orthorhombic AlMnCr<sub>2</sub> (#71)
functional: r²SCAN
net magnetic moment: 0.0 μB/atom